Calculated properties

Calculations on the etch step *AlCl2 + HCl(g) → *AlCl2-Cl + H (on 1 O) (HCl splitting its H-Cl bond; once the site has reacted with 2 HCl) on bare a-Al2O3 (at a site with one Al that starts bonded to O at 1.84, O at 1.87, O at 1.90, Cl at 2.12 and Cl at 2.39 Å, 1.11 nm² cell) with r2SCAN+rVV10 (remark: one patch of a glass that a learned potential made; charges from the smooth valence density) yield a total Bader charge of the atoms that came from the gas (at the transition state) of -0.07 e and a total Bader charge of the atoms that came from the gas (with the products adsorbed) of -0.11 e.
With binary-encounter-Bethe (BEB) theory on G0W0 levels//ωB97X-D3(BJ), we obtain for gaseous LaCl2(OMe) (name: dichloro(methoxo)lanthanum) (remark: not checked against measurements) a peak total electron-impact ionization cross section of 17.6 Å² and an electron energy at the peak of the ionization cross section of 70 eV.
Calculations on a freestanding (100)-oriented HfO2 thin film 6 cation layers thick, cut from the ferroelectric orthorhombic Pca2_1 phase (polar axis c, bare 1×2 supercell (51 Å²), 1 Ta_Hf and 1 N_O in the second cation layer) with one-shot HSE06 on r2SCAN+rVV10 orbitals and geometries (remark: not checked against measurements; the doped film is only metastable) yield a solution energy (taking up monoclinic TaON and giving off monoclinic HfO2) of 0.329 eV per Ta.
With BEEF-vdW on rescaled rev-vdW-DF2 geometries, we obtain for Pd in place of one Ni atom 0.7 Å below the Si-terminated NiSi2(111) surface (remark: the same calculation in rev-vdW-DF2 missed its lab check on pure metals) a substitution energy (Pd taken from solid Pd, Ni returned to ferromagnetic solid Ni) of 0.55 eV and a segregation energy (from the like site 3.8 Å deep, negative if this site is favored) of -0.24 eV.
With r2SCAN on r2SCAN+rVV10 geometries, we obtain for an N atom (in C6H18N3Sn; bonded to 2 C and Sn; one of 3 alike) of the adsorbed product of the step O-H* + Sn(NMe2)4 → O-Sn(NMe2)3* + HNMe2 on amorphous SiO2 with 4.1 OH per nm² (coverage 0.69 per nm²) (remark: one small patch, and a learned potential made the glass; the surface is metastable, as it has a lower form; the product may have lower forms) a Bader charge of N (ground state) of -1.28 e, a Bader charge of N (with the core hole, counting its charge) of -1.18 e, an adsorbate's gain of Bader electrons with the core hole (which overstates the charge transfer) of 0.09 and a range of the initial-state N 1s shifts over the like atoms (highest less lowest) of 0.39 eV.
Calculations on ZrN (Fm-3m) (in tension along [210], other stresses relaxed) with DFT-r2SCAN yield a lowest phonon frequency (over a small supercell's wavevectors without the translations, negative if imaginary, at 12.5% tensile strain) of 1.64 THz.
With HSE06 on r2SCAN geometries, we obtain for interstitial O at the As core of the 90° Shockley partial in BAs (F-43m) (Burgers vector 1/6⟨112⟩, line along ⟨110⟩, glide plane (111), core structure: glide set, with the double-period reconstruction, one defect per 13.5 Å of line) (remark: not checked against measurements) a most stable charge state (at the core, Fermi level 46% of the way up the gap) of -2 e and a most stable charge state (in the bulk, Fermi level 46% of the way up the gap) of 0.00 e.
With r2SCAN+rVV10, we obtain for one Ne atom in Ga2O3 in the amorphous state (at one cell's bottleneck, in a ring of 5 Ga and 5 O atoms, centred 1.52 Å from the nearest atom of the undisturbed glass, closest contact Ne to O 2.22 Å) (remark: a learned potential made the glass; bonds of the glass change) a length of the hop over the barrier of 4.4 Å, a largest net move of an atom of the glass in the hop over the barrier of 0.6 Å, a barrier of that single hop from its shallower side (at coarser settings) of 0.62 eV and a barrier of that single hop from its deeper side (at coarser settings) of 1.52 eV.
Calculations on a recoil event initiated on the silicon sublattice of N2 O1 Si2 (sinoite structure, c < b < a, PKA bonded to 3 N and 1 O, 200-atom cell, 0 K, recoil along [0.4 -1 0.14], 32° from the nearest bond direction, impact parameter 0.5 Å to the Si atom 3.0 Å ahead, single trajectory at E_PKA = 56.3 eV) with r2SCAN molecular dynamics yield a kinetic energy of the struck atom (at 36.96 fs) of 0.44 eV, a kinetic energy of the struck atom (at 55.3 fs) of 0.01 eV, a kinetic energy of the struck atom (at 83.28 fs) of 0.21 eV, a kinetic energy of the struck atom (at 123.46 fs) of 0.84 eV, a kinetic energy of the struck atom (at 184.81 fs) of 0.32 eV and a kinetic energy of the struck atom (at 275.46 fs) of 0.85 eV.
With DFT-HSE06, we obtain for Sn on Hf's site next to Zr on Hf's site in monoclinic HfO2 (P21/c) (charge -1, spin 1/2, about C1 symmetry, nucleus: O with 2 Hf at 2.01 to 2.10 Å and 1 Sn at 2.07 Å, 2.07 Å from the atom with the most spin) (remark: this charge is never the stable one) an isotropic ¹⁷O hyperfine coupling a of -64.0 MHz, an axial ¹⁷O hyperfine coupling b (A∥ = a + 2b) of -9.51 MHz, a quadrupole coupling eQVzz/h of ¹⁷O of -2.07 MHz, a field-gradient asymmetry η of 0.55, a net spin on the atom (in its Voronoi cell) of 0.061 electrons and a net s spin on the atom (in its PAW sphere) of 0.007 electrons.
Calculations on an iridium-for-zinc substitution (Ir_Zn) in Mg1 O2 Zn1 (Pmc21) (chemically ordered alloy) with DFT-HSE06 yield an emission width at 300 K (electron capture at charge +2) of 0.73 eV.
With RPBE, we obtain for a lone Co adatom on an Cr-doped Co(0001) surface (1/4 of top-layer sites substituted) (remark: the added element's arrangement is assumed) a distance to the nearest Co atom (at the easiest hop's saddle) of 2.20 Å, a height above the clean surface's outermost atom (at the easiest hop's saddle) of 1.61 Å, a Bader charge (at the easiest hop's saddle) of -0.05 e and a magnitude of its Hirshfeld spin moment (at the easiest hop's saddle) of 1.87 μB.
Calculations on one impact of a neutral 50 eV Ar atom on β-Si3N4(0001) with 6.0 NH2 and 6.0 NH per nm², after adding 5.3 HCl per nm² (θi = 0°, aimed at a spot 0.1 Å from the highest-lying Si atom, trajectory line 1.22 Å from H lying 4.1 Å above the top and 0.33 Å from H lying 3.1 Å above the top, T = 0 K, evaluated at the force maximum on the projectile) with r2SCAN molecular dynamics (remark: one trajectory, not a mean) yield a force on the projectile of 27.9 eV/Å, a distance from the projectile to the nearest H atom of 1.52 Å and a depth of the projectile (below the host's highest atom, negative above it) of -4.26 Å.
Calculations on C_i migration in O2 Ru1 (P42/mnm) with RPBE on rescaled r2SCAN geometries (remark: not checked against measurements; run without spin, though r2SCAN would give the crystal moments; one hop wasn't confirmed by a DFT saddle, so a barrier may be higher) yield a migration barrier for diffusion in three dimensions (without zero-point energy) of 1.07 eV and a migration barrier for diffusion in three dimensions (with zero-point energy from r2SCAN) of 1.04 eV.
With r2SCAN+rVV10, we obtain for Hf_1 on Ta(100) a distance to the nearest Ta atom (at the easiest hop's saddle) of 2.50 Å, a height above the clean surface's outermost atom (at the easiest hop's saddle) of 1.31 Å, a Bader charge (at the easiest hop's saddle) of 0.35 e and a magnitude of its Hirshfeld spin moment (at the easiest hop's saddle) of 0.00 μB.
With PBEsol ΔSCF on r2SCAN+rVV10 geometries, we obtain for a C atom (in C2H7O3Sn; bonded to 3 H and O; one of 2 alike) of the adsorbed product of the step O-Sn(OMe)3* + H2O → O-Sn(OH)(OMe)2* + MeOH (earlier: Sn(OMe)4 monomer binds at O-H and loses OMe as MeOH) on hydroxylated wurtzite ZnO(0001) with a bridging OH density of 5.6 × 10¹⁴ cm⁻² (adsorption density 0.92 nm⁻²) (remark: its lab check passed, but had no case like this; the slab has an unscreened polarization field; the slab's own field lowers the top's lines by roughly 0.2 eV against the substrate's; the product may have lower forms) a core-level C 1s binding energy (from the vacuum level of the adsorbate-free surface, calibrated to one measured line) of 289.35 eV.
With optB88-vdW//rev-vdW-DF2, we obtain for the reaction Rh(cod)(Cp)* + O* → Rh(Cp)* + cyclo[CH(O)CH2CH2CHCHCH2CH2CH]* on Rh(211) precovered with 7.9 O per nm² (1.78 nm² cell, cod: 1,5-cyclooctadiene) (remark: the same calculation in rev-vdW-DF2 missed its lab check on clean surfaces' barriers; the surface itself rearranges; the layer rearranges into a higher form than its reference, and a lower one may exist; an adsorbate's ring lies on the surface, and has nearly left its metal; the barrier may be too high, as the path starts above the reactants' lowest state; the barrier may be too low, as DFT didn't follow the whole path; DFT didn't follow the whole path) an activation barrier from the separately adsorbed reactants of 1.34 eV.
Calculations on an iridium-for-zirconium substitution (Ir_Zr) in m-ZrO2 (charge -2, spin 1/2, about C1 symmetry, nucleus: Zr with 7 O at 2.06 to 2.29 Å and 1 Ir at 2.83 Å, 2.83 Å from the atom with the most spin) with PBEsol on HSE06 geometries (remark: hardly checked against measurements for such a metal; this charge is never the stable one; the isotropic part lacks core polarization) yield an axial ⁹¹Zr hyperfine coupling b (A∥ = a + 2b) of 0.50 MHz.
With DFT-HSE06, we obtain for Os on Ga's site in zinc-blende GaAs (F-43m) (charge 0, spin 1/2, about C3v symmetry, nucleus: Os with 4 As at 2.38 to 2.40 Å, part of the defect and with the most spin) (remark: sensitive to the k-mesh) a net spin on the atom (in its Voronoi cell) of 0.544 electrons, a net s spin on the atom (in its PAW sphere) of 0.030 electrons, a net p spin on the atom (in its PAW sphere) of 0.013 electrons, a net d spin on the atom (in its PAW sphere) of 0.401 electrons and a net f spin on the atom (in its PAW sphere) of -0.002 electrons.
With r2SCAN+rVV10+SOC, we obtain for Co_B defect in a freestanding h-BN monolayer (remark: such values missed their lab check) a transition level above valence band (+1/0) of -0.41 eV, a transition level relative to the vacuum level (+1/0) of -6.45 eV, a transition level above valence band (0/-1) of 3.22 eV and a transition level relative to the vacuum level (0/-1) of -2.83 eV.
With r2SCAN with a full core hole, we obtain for an O atom (neighbours Ga at 1.77 Å (which has 4 O), Ga at 1.79 Å (4 O)) in amorphous gallium-zinc oxide (5:1 Ga:Zn) (defect-free, melt-quenched sample 2, broadened by 1 eV, energy scale aligned to the experimental peak of ZnO) (remark: such values missed their lab check; a learned potential made the glass) an onset of the O K-edge absorption (where the cross-section reaches 0.25 Mb) of 531.59 eV, a centroid of the O K-edge absorption (over 528 to 548 eV) of 538.36 eV, a peak energy of the O K-edge absorption (1st of 3 peaks) of 534.0 eV, a peak energy of the O K-edge absorption (2nd of 3 peaks) of 536.6 eV and a peak energy of the O K-edge absorption (3rd of 3 peaks) of 542.2 eV.
With HSE06 on r2SCAN geometries, we obtain for a Zn atom (bonded to 3 O; to 4 O without the defect; 1.61 Å from the defect) at an O vacancy (charge 0; the missing O was bonded to 2 In and 2 Zn; nearest metals Zn at 1.6 Å, Zn at 1.8 Å, In at 1.8 Å, In at 2.5 Å and Zn at 3.7 Å) in amorphous In-Ga-Zn oxide (In:Ga:Zn = 3:1:1) (remark: such values missed their lab check; a learned potential made the glass) a quadrupole coupling C_Q of ⁶⁷Zn of -7.1 MHz.
Calculations on the reaction CHCHN* → HCN* + CH* on Ni/Si-terminated NiSi(010) (axes b < a < c) with optB88-vdW//rev-vdW-DF2 (remark: the same calculation in rev-vdW-DF2 missed its lab check; the barrier may be too low, as DFT didn't follow the whole path) yield an activation barrier from the adsorbed reactant of 1.31 eV.
With LAK ΔSCF on r2SCAN geometries, we obtain for the nearest metal to an H on metal at interstitial H (charge -1) in amorphous mixed oxide of indium, gallium and zinc in the atomic proportions 1:2:1 (remark: not checked against measurements; a learned potential made the glass; without the cell's charged background, about 0.2 eV higher per unit of positive charge; some sites include a lasting rearrangement of the glass; most sites probably have a lower form) a core-level In 3d binding-energy shift (relative to its element's mean in the defect-free film, mean over 4 sites where that is In) of 0.04 eV, a core-level In 3d binding-energy shift (relative to its element's mean in the defect-free film, lowest of 4 sites where that is In) of -0.26 eV and a core-level In 3d binding-energy shift (relative to its element's mean in the defect-free film, highest of 4 sites where that is In) of 0.40 eV.